Computed values

Crystal, Space group, Case, Theory, Remark, Surface energy per unit area [J m-2]
orthorhombic Pb3S2Se, "Immm, orthorhombic", "(010) facet, 12.0 Å thick", GGA-PBEsol, -, 0.22
Hg2Zn3S4Se, Imm2, "(010) surface, 7.9 Å film", PET-MAD-S 1.6 (machine-learned potential), -, 0.36
trigonal HfNb2, "P-3m1, trigonal", "(11-20) facet, 9.4 Å thick", GGA-PBE, doubtful: it includes the strain energy of another functional's geometry, 1.89
NiAs-type SnCu, -, "(10-10) facet, 10.9 Å thick", PET-OMat-S (machine-learned potential), -, 0.69
NiSi, Pmmn, "(110) surface, 8.8 Å film", r²SCAN, doubtful: it includes the strain energy of another functional's geometry, 1.00
orthorhombic CoPtSi2, "Pmc2_1, orthorhombic", "(010) facet, 11.8 Å thick", r²SCAN, -, 2.23
monoclinic MgCd2ZnTe4, "Cm, monoclinic", "(010) facet, 6.9 Å thick", GGA-PBE, -, 0.25
rhombohedral In4GaP3As2, "R3m, rhombohedral", "(11-20) facet, 8.3 Å thick", MACE-MPA-0 (machine-learned potential), -, 0.47